a collision-limit estimate on ωB97M(2)//PBE0-D3(BJ) gives the gas-phase reaction BiH2(iPr) → BiH2 + iPr (remark: not checked against measurements) an upper bound on log10(k∞/s⁻¹) at 200 °C of -1.7, an upper bound on log10(k∞/s⁻¹) at 300 °C of 1.9 and an upper bound on log10(k∞/s⁻¹) at 400 °C of 4.3.